First-principles data

TiTaN2 [I41/amd], O trapped at a vacancy of Ti; RPBE on rescaled r²SCAN geometries (remark: not checked against measurements; the real crystal is probably full of vacancies, unlike this ideal one); base-10 logarithm of the number of vacancies per host atom needed to bind half of the oxygen atoms at 100 °C: -12.9; base-10 logarithm of the number of vacancies per host atom needed to bind half of the oxygen atoms at 400 °C: -7.6; base-10 logarithm of the number of vacancies per host atom needed to bind half of the oxygen atoms at 800 °C: -5.1